compound  space group  system  theory  remark  electron effective mass [m_e]
Al$_2$Se$_4$Te  I4/m, No. 87  -  PBEsol+D3(BJ)  doubtful  0.23
Bi4MoWO12  Cm  -  GGA-PBEsol  doubtful  3.42
SbSeCl  P21/m  sheet, 3 layers  rVV10  -  0.24
vanadyl phosphate  P4/nmm, No. 129  two-dimensional (2D) nanosheet, layer count 2  r2SCAN+D3(BJ)  -  2.20
ordered Mg$_{0.25}$Cd$_{0.125}$Hg$_{0.625}$S  I$\bar{4}$2m, No. 121  -  GGA-PBEsol  -  0.07
GaSe$_2$  P$\bar{1}$, No. 2  two-dimensional (2D) nanosheet, layer count 4  DFT-LDA  doubtful: the gap is so narrow that the bands may be inverted  0.23
AlGaTe2  Cm  -  rVV10  doubtful: it relaxed to a cell whose proportions differ from the given one's by over 8%  0.25
AgAu$_2$RbSe$_2$  C2/m, No. 12  -  SG4  -  0.33